Q: What does HSE06 with spin–orbit coupling give for Si0.75Ge0.25/Si on Ge(001)?
A: The CBO (Si relative to Si0.75Ge0.25) is -0.196 eV, the VBO (Si0.75Ge0.25 relative to Si) is 0.127 eV, the computed band gap E_g of Si0.75Ge0.25 is 0.537 eV and the computed band gap E_g of Si is 0.469 eV.
When the interface of Si with Si0.75Ge0.25 is measured, the conduction band offset is 0 eV (in size, film, strained, on unstrained Si (y = 0), error 60 meV, in situ x-ray photoemission) and the valence band offset is 180 meV (Si0.75Ge0.25's edge is the higher, film, strained, on unstrained Si (y = 0), error 60 meV, in situ x-ray photoemission).

Q: What does r2SCAN+rVV10 give for Te(10-10) covered by In(101) (remark: this method failed a lab check: work of separation)?
A: The work of separation W_sep is 0.646 J/m².

Task: estimate the r2SCAN+rVV10 result for CrSb(10-10) covered by V2AlC(10-10).
Answer: work of separation W_sep 1.51 J/m², closest atomic contact across the interface 2.73 angstrom and work function difference (V2AlC minus CrSb) -0.613 eV

Q: What does r2SCAN+rVV10 give for NbO(100) covered by ScAl3(100)?
A: The work of separation W_sep is 3.75 J/m², the closest atomic contact across the interface is 2.56 angstrom and the work function difference (ScAl3 minus NbO) is 1.15 eV.